DFT results

1. fluorinated Al₂O₃(0001) (α phase) with bridging F at 15.3 per nm², recoil ejection of O from the surface, kick 50° from the outward normal at a random open azimuth to the O atom with 4 O-Al bonds to the surface, 2.07 Å below the highest atom, 1.37 nm² cell at 0 K: DFT (r2SCAN) mean O-Al bond length between it and the substrate before the kick 1.91 Å, Bader effective charge of the struck oxygen atom before momentum transfer -1.66 e, average QTAIM charge of the Al atoms directly bonded to it before the impulse 2.52 e